Simulation summary

According to DFT (PBE), monoclinic SnSi₂O₆ (No. 5) has a V/N of 14.4 Å³ per atom.

At the PBE+D3(BJ) level, TiSTe (P3m1) shows a N(E) within ~0.4 eV of EF of 0.719 states/eV per atom.

According to MACE-MPA-0 (machine-learned potential), tetragonal ZrWN₂ (No. 123) has a V/N of 11.3 Å³ per atom.

At the DFT (PBEsol) level, half-Heusler MnCoSb (No. 216) (remark: doubtful) shows a N(E) within ~0.2 eV of EF of 0.909 states/eV per atom and a DOS spin polarization near EF of 4.55 %.